| crystal | space group | case | theory | work function [eV] |
|---|---|---|---|---|
| CuLa2Si2 | C2/m, #12 | (010)-oriented surface, 4.2 Å film | HSE06 | 2.44 |
| W2Fe3P | P63/mmc | (10-10) surface, 12.3 Å film | PBEsol | 4.73 |